Computed values

## SrRuFeGe2 (I-4m2), (100) surface, 8.2 Å film
HSE06 results
magnetic moment per atom: 0.5 μB per atom

## BiMnSe3 (P21/m), (010) surface, 3.6 Å film
HISS results
magnetic moment per atom: 0.8 μB per atom

## Sn<sub>3</sub>V<sub>2</sub>S<sub>10</sub> (C2/m)
r2SCAN+D3(BJ) results
magnetic moment per atom: 0.1 μB per atom

## ordered Hf<sub>0.5</sub>Zr<sub>0.5</sub>CoNiIn (P-4m2)
LDA results
magnetic moment per atom: 0.1 μB per atom

## BiMnCuSe<sub>3</sub> (P2<sub>1</sub>/m)
HSE06 results
remark: not the ground state
magnetic moment per atom: 0.8 μB per atom

## Al<sub>6</sub>Ga<sub>2</sub>Fe, slab cut parallel to the (10-10) plane, about 12 Å thick, orientation given in the ordered crystal's axes, with zirconium in place of the outermost aluminum
r²SCAN results
magnetic moment per atom: 0.1 μB per atom

## Tb2O3 (P-3m1), (0001) surface, 5.8 Å film
PBEsol+SOC results
magnetic moment per atom: 2.4 μB per atom

## RuFeHfSr<sub>3</sub>O<sub>9</sub> (P3m1)
HSE06 results
magnetic moment per atom: 0.3 μB per atom

## VAu8 (I4/mmm)
r²SCAN results
remark: not the ground state
magnetic moment per atom: 0.3 μB per atom

## Co<sub>3</sub>Ru<sub>2</sub> (100) surface (C2/m), 3.6 Å thick layer
r2SCAN+rVV10 results
magnetic moment per atom: 2.0 μB per atom

## FeKCl<sub>4</sub> (001) surface (P2<sub>1</sub>/c), 4.9 Å thick layer
r²SCAN results
magnetic moment per atom: 0.8 μB per atom

## IrFeTi<sub>2</sub> (Fm-3m)
r²SCAN results
magnetic moment per atom: 0.2 μB per atom

## Sr2Mn4SiGe3 (Amm2)
r²SCAN results
magnetic moment per atom: 1.6 μB per atom

## RuCo2Ni (R3m), (11-20) surface, 5.1 Å film
r²SCAN results
magnetic moment per atom: 1.5 μB per atom

## IrMnLiO<sub>6</sub> (P312)
r²SCAN results
remark: doubtful: a reported test of magnetic order or of stability may not show what is said of it
magnetic moment per atom: 0.1 μB per atom

## WMoBaO<sub>6</sub> (P312)
r²SCAN results
magnetic moment per atom: 0.2 μB per atom